First-principles data

Compound; Space group; Case; Theory; Remark; Result; expt.
InNbSe2Te2; P2/m; -; DFT-r2SCAN; -; density of states within about 0.4 eV of the Fermi level 0.344 states/eV per atom; -
epsilon-TaN(10-10) surface; P-62m, hexagonal; thickness t = 15.1 Å; AM05; -; work function 3.38 eV; TaN (phase not stated): work function = 4.3 eV (film, approximate, gate metal)
CdI2-type HfS2; -; sheet, layer count 1; r2SCAN+D3(BJ); -; ionization energy 6.70 eV; -
trigonal MnZnSe2(11-20) surface; P3m1, trigonal; thickness t = 8.1 Å; DFT (LDA); doubtful: it includes the strain energy of another functional's geometry; surface energy 0.50 J/m2; -
rock-salt NaBr; Fm-3m; (110) surface, 16.7 Å film; DFT-r2SCAN; -; ionization energy 6.25 eV; -
Fe2CoNi; P4/mmm; (110) surface, 4.1 Å film; DFT-PBEsol; -; "density of states within about 0.2 eV of the Fermi level 0.750 states/eV per atom; spin polarisation near the Fermi level -58.27 %; largest spin moment on one atom 2.873 μB"; -
trigonal HfTa2C3(10-10) surface; P-3m1, trigonal; thickness t = 8.3 Å; DFT-PBE; doubtful: it includes the strain energy of another functional's geometry; surface energy 3.82 J/m2; -
orthorhombic Sc2AlN3(001) surface; Immm, orthorhombic; thickness t = 4.6 Å; DFT-PBE; -; "mean distance to the nearest neighbour 2.100 Å; distance between the film's outermost nuclei 2.914 Å; shortest distance between two atoms 2.078 Å"; -
anatase-type ZrO2; I41/amd; (110) surface, 8.5 Å film; HSE06@PBE; -; theoretical band gap 5.61 eV; bulk ZrO2 (phase not stated): band gap = 5.68 eV
monoclinic ordered Ge0.5Si0.5O2; P21/c, monoclinic; neutral missing O atom (VO) (next to 1 Ge and 2 Si), 36-site supercell, all Δμ = 0 relative to the elemental phases; PBE+D3; doubtful: it includes the strain energy of another functional's geometry; defect formation energy 4.92 eV; -
tetragonal VAu4(110) surface; I4/m, tetragonal; thickness t = 9.2 Å; SevenNet-l3i5 (machine-learned potential); -; surface energy 0.82 J/m2; -
SnWS2TeSe; P3m1; neutral Te-on-Sn antisite, 24-atom cell, from the pure elements; DFT-r2SCAN; doubtful: it includes the strain energy of another functional's geometry; defect formation energy 1.29 eV; -
beta-Ge3N4; P63/m, hexagonal; neutral Ge interstitial (Ge_i), supercell of 42 atoms; AM05; doubtful: the moment doesn't fit the electron count, so bands are partly filled on this k-mesh; "net spin moment of the cell 0.777 μB; largest spin moment on one atom 0.506 μB"; -
monoclinic InGaAl2O6; Cm, monoclinic; neutral missing O atom (VO) (next to 2 Al, 1 Ga and 1 In), 30-site supercell, all Δμ = 0 relative to the elemental phases; MACE-MPA-0 (machine-learned potential); -; defect formation energy 4.89 eV; -
tetragonal TiNbO4(100) surface; I-4m2, tetragonal; thickness t = 5.9 Å; HSEsol; -; net moment 0.08 μB/atom; -
InGa2Al4PAs6; Cm; -; GFN1-xTB (tight binding); -; bulk modulus 65 GPa; -
Cu2Sb-type MnAlGe(100) surface; P4/nmm, tetragonal; thickness t = 9.6 Å; DFT-PBE; -; work function 4.55 eV; -
orthorhombic TaW(010) surface; Imma, orthorhombic; thickness t = 4.6 Å; DFT-PBE; -; work function 4.53 eV; -
CoSBr; Pmmn; -; DFT-PBE; doubtful: it includes the strain energy of another functional's geometry; energy of formation -0.44 eV/atom; -
monoclinic ordered GeS0.5Se0.5; Pm, monoclinic; -; rev-vdW-DF2; -; mean spacing of the layers 5.420 Å; -
tetragonal ordered Hf0.5Zr0.5O2(110) surface; I41/a, tetragonal; thickness t = 7.1 Å; DFT-PBEsol; doubtful: it includes the strain energy of another functional's geometry; surface energy 1.17 J/m2; -
rhombohedral Ni2O3; R-3c, rhombohedral; -; SevenNet-l3i5 (machine-learned potential); -; volume 9.5 Å³/atom; -
Pb2Cd2Sn2TeSe5; Cm; -; DFT-PBEsol; -; "mean distance from Te to its 6 nearest neighbours 3.059 Å; mean distance from Se to its 6 nearest neighbours 2.970 Å"; -
rhombohedral PbHgTe2; R3m, rhombohedral; sheet, 2-layer slab; PET-OMat-S+D3(BJ) (machine-learned potential); -; cleavage energy 0.35 J/m2; -